Simulation summary

Formula & Space group & System & Functional & Result \\
\hline
hafnon (HfO$_4$Si) & - & -1% equibiaxial strain in (100) & LDA & energy relative to the unstrained structure 4.179 meV per atom; average in-plane stress (tensile positive) -6.196 GPa \\
Ba$_3$OS$_2$ & P$\bar{3}$m1 & uniaxially strained by +2.4% along [1$\bar{1}$00], zero transverse strain & LAK & energy relative to the unstrained structure 3.250 meV per atom; longitudinal stress in uniaxial tension (+) or compression (−) 1.619 GPa \\
zinc-blende SiGe & F-43m & +2.4% biaxial strain in the (111) plane & r2SCAN & energy relative to the unstrained structure 14.82 meV per atom; average in-plane stress (tensile positive) 4.540 GPa \\
monoclinic O$_4$WZn & - & uniaxially strained by +2% along [010], zero transverse strain & AM05 & energy relative to the unstrained structure 2.710 meV per atom; longitudinal stress in uniaxial tension (+) or compression (−) 3.700 GPa \\